DFT results

At the r²SCAN+rVV10 level, MgCp2 adsorbed on bare Si(100), with buckled dimers (p(2×2)) (molecularly adsorbed at 0.85 per nm²) (remark: partly dissociated, with a bond stretched by over 18%) shows a shortest bond from adsorbate Mg to surface Si of 2.72 angstrom, a shortest bond from adsorbate C to surface Si of 2.04 angstrom, a largest adsorption-induced change in Mg-C bond length of 1.037 angstrom, a largest C-C bond length change, adsorbed minus free molecule of -0.053 angstrom and a largest adsorption-induced change in C-H bond length of 0.014 angstrom.